Simulation summary

We ran r²SCAN on ZnTe (F-43m) with Sb on 1.56% of the Te sites (2.8×10²⁰ cm⁻³) (periodic array of neutral dopants, at the undoped r2SCAN+rVV10 lattice, no spin-orbit coupling) (remark: the same calculation in HSE06 missed its lab check; the mass is rough, as the band is strongly mixed) and found that its optical m* for p-type carriers is 0.584 m_0 and its bare plasma energy is 0.810 eV.

We ran HSE06 on r²SCAN geometries on the F-43m AlSb host with magnesium incorporated at 3.12% of the aluminum lattice positions (5.4×10²⁰ cm⁻³) (periodically arranged neutral impurities, cell dimensions from r2SCAN+rVV10 for the undoped crystal, no spin-orbit interaction) (remark: this method missed its lab check) and found that its optical m* for p-type carriers is 0.425 m_0 and its bare plasma energy is 1.32 eV.

When the F-43m GaP host with germanium incorporated at 3.12% of the phosphorus lattice positions (7.7×10²⁰ cm⁻³) (periodic charge-neutral doping, pristine r2SCAN lattice constants, SOC not included) is calculated with r²SCAN (remark: the same calculation in HSE06 missed its lab check), the optical m* for p-type carriers is 0.460 m_0 and the bare plasma energy is 1.52 eV.

We ran HSE06 on r²SCAN+rVV10 geometries on 2H-MoSe2:P (P63/mmc, [P] = 6.7×10²⁰ cm⁻³, 2.08% of Se sites) (bulk layered material, ordered neutral dopants, lattice constants fixed at pristine r2SCAN+rVV10 values, SOC neglected) (remark: this method missed its lab check; the sampled k-points may miss some valleys) and found that its optical m* for p-type carriers is 0.908 m_0 and its bare plasma energy is 1.01 eV.

When R3m γ-InSe with 2% P_Se (P concentration 3.4×10²⁰ cm⁻³) (bulk, neutral dopants in a periodic supercell, site with 3 In neighbors below the layer midplane (along z), pristine r2SCAN+rVV10 lattice constants, 3m site symmetry, SOC neglected) is calculated with TASK on r²SCAN+rVV10 geometries (remark: the same calculation in HSE06 missed its lab check; another form is close in energy, and other methods may prefer it; the mass is rough, as the band is strongly mixed), the optical m* for p-type carriers is 0.548 m_0 and the bare plasma energy is 0.925 eV.